Calculated properties

linear response in PBEsol predicts that RaAcAu3Pb in P3m1, No. 156 has an electron-phonon mass enhancement parameter λ of 0.44.
DFT (r2SCAN) predicts that HfNb<sub>4</sub>SnC<sub>4</sub> in R3m, No. 160 has an enthalpy of formation of -0.69 eV/atom.
r2SCAN+rVV10 predicts that La2In2I in P63/mmc has an enthalpy of formation of -0.95 eV/atom.
DFT-PBE predicts that RbHf2SbS3 in Pm has a net magnetic moment μ of 0.00 μ_B/atom.